Calculated properties

Within HSE, IrYbSr3O6 (R-3c, #167) is found to have a calculated band gap of 2.93 eV.
Within r2SCAN+rVV10, C3H2O4 (P41212, #92) is found to have an effective hole mass parallel to the ab plane of 36 m_0 and a c-axis hole mass mh,c of 7.7 m_0.